Calculations on a Hg substitutional on Sn (HgSn) in rutile SnO₂ (charge 0, spin 1, about D2h symmetry, nucleus: Sn with 6 O at 2.04 to 2.07 Å, 3.23 Å from the atom with the most spin, mean of 2 alike) with HSE06 (remark: the isotropic part lacks core polarization) yield a ¹¹⁹Sn isotropic hyperfine parameter of 129 MHz and a ¹¹⁹Sn dipolar hyperfine coupling T (A∥ = a_iso + 2T) of -1.40 MHz.